Computed values

According to M06-SX, InSiTe3 [P-31m] has a theoretical widest band gap in the vicinity of the Fermi level of 1.109 eV and a theoretical highest occupied to lowest unoccupied eigenvalue gap of 1.109 eV.

At the HSE06+D3(BJ) level, P substituting for Se (site 2 of 4) in Hf2SnS2Se4 [P3m1] (1 in 16) shows a theoretical widest band gap in the vicinity of the Fermi level of 0.809 eV and a theoretical highest occupied to lowest unoccupied eigenvalue gap of 0.000 eV.

At the HSE06+D3(BJ) level, sulfur-site tellurium in CdI2-type silicon disulfide (substitution level 1/48) shows a theoretical widest band gap in the vicinity of the Fermi level of 1.808 eV and a theoretical highest occupied to lowest unoccupied eigenvalue gap of 1.808 eV.

According to vdW-DF-C09, a neutral missing indium atom in InSb3S6 [Cmc21, orthorhombic] (40-atom host supercell) has a theoretical widest band gap in the vicinity of the Fermi level of 0.970 eV and a theoretical highest occupied to lowest unoccupied eigenvalue gap of 0.000 eV.